First-principles data

wurtzite BP, under biaxial strain of +1.5% in the (11-20) plane / PET-OMAD-S (machine-learned potential) / lowest Γ-point phonon frequency excluding acoustic modes (imaginary reported as negative) 194.1 cm^-1
Hf2MgN [Cmcm, orthorhombic] / DFT (r2SCAN) / formation energy from the elements -0.91 eV per atom
Sr2PtCuP2 [Amm2, orthorhombic] / DFT (r2SCAN) / maximum phonon frequency at Γ (simulation cell) 331.0 cm^-1
CaPdAlSi2 [I-4m2] / BEEF-vdW / theoretical electronic band gap 0.00 eV